Formula  Symmetry  Method  Remark  Result
Fe₂Cs₃Cl₉  P3̄m1, No. 164  r²SCAN+U+rVV10  -  site-averaged Fe spin moment (incl. induced contributions) 5 Bohr magnetons
MoNa₂F₆  P4₂/mnm, No. 136  r²SCAN+U  -  site-averaged Mo spin moment (incl. induced contributions) 2 Bohr magnetons
NaFePO₄F  Pbcn, No. 60  r²SCAN+U  -  site-averaged Fe spin moment (incl. induced contributions) 5 Bohr magnetons
wolframite-type NiMoO4  P2/c  r²SCAN+U  -  site-averaged Ni spin moment (incl. induced contributions) 2 Bohr magnetons
HfAgTeO₆  C2/c, No. 15  r²SCAN  -  site-averaged Ag spin moment (incl. induced contributions) 1 Bohr magnetons
lithium vanadium pyrophosphate  P2₁, No. 4  r²SCAN+U  -  site-averaged V spin moment (incl. induced contributions) 2 Bohr magnetons
GaVPt₂  P4/mmm, No. 123  r²SCAN  -  site-averaged V spin moment (incl. induced contributions) 2.01 Bohr magnetons
ScYGdSbO₇  Imma, No. 74  r²SCAN  -  site-averaged Gd spin moment (incl. induced contributions) 7 Bohr magnetons
VOTe  Pmmn, No. 59  r²SCAN  -  site-averaged V spin moment (incl. induced contributions) 1.53 Bohr magnetons
Co₆YbGe₆  P6/mmm, No. 191  r²SCAN  With all its spins parallel, the crystal lies 7.1 meV per spin above this order in r2SCAN, which is far less than in the model. So its spins don't follow the model, and none of these values can be relied on  site-averaged Co spin moment (incl. induced contributions) 0.90 Bohr magnetons
BaFe(AsO4)2  C2/m  r²SCAN+U  -  site-averaged Fe spin moment (incl. induced contributions) 4 Bohr magnetons
ScNiSr₃O₆  C2/c, No. 15  r²SCAN+U  -  site-averaged Ni spin moment (incl. induced contributions) 1 Bohr magnetons
CsK2CrO4  I-42m  r²SCAN+U  -  site-averaged Cr spin moment (incl. induced contributions) 1 Bohr magnetons
Tc₂FeRbO₈  P3̄m1, No. 164  r²SCAN  -  site-averaged Fe spin moment (incl. induced contributions) 2.99 Bohr magnetons
iron vanadate  Pnc2, No. 30  r²SCAN  -  site-averaged Fe spin moment (incl. induced contributions) 4.87 Bohr magnetons
rhombohedral double perovskite lanthanum nickel manganite  -  r²SCAN+U  -  site-averaged Ni spin moment (incl. induced contributions) 2 Bohr magnetons; site-averaged Mn spin moment (incl. induced contributions) 3 Bohr magnetons
PaFeTlO₅  P1̄, No. 2  r²SCAN+U  -  site-averaged Fe spin moment (incl. induced contributions) 4.2 Bohr magnetons
TiCoKS₃  P2₁/m, No. 11  r²SCAN  -  site-averaged Co spin moment (incl. induced contributions) 2 Bohr magnetons
Mn₃MgI₈  R3̄m, No. 166  r²SCAN+U+rVV10  -  site-averaged Mn spin moment (incl. induced contributions) 5 Bohr magnetons
C₂₂H₂₈CoN₂O₁₀  P1̄, No. 2  r²SCAN+rVV10  -  site-averaged Co spin moment (incl. induced contributions) 3 Bohr magnetons
C₂H₈Cl₂CoN₄S₂  Cc, No. 9  r²SCAN+rVV10  -  site-averaged Co spin moment (incl. induced contributions) 3 Bohr magnetons
CaEuCN₂Cl₂  Cm, No. 8  r²SCAN+U  -  site-averaged Eu spin moment (incl. induced contributions) 6.99 Bohr magnetons
GaAg₂NaF₈  C2/m, No. 12  r²SCAN  -  site-averaged Ag spin moment (incl. induced contributions) 1 Bohr magnetons
WZn₂CuO₆  P1, No. 1  r²SCAN+U  -  site-averaged Cu spin moment (incl. induced contributions) 1 Bohr magnetons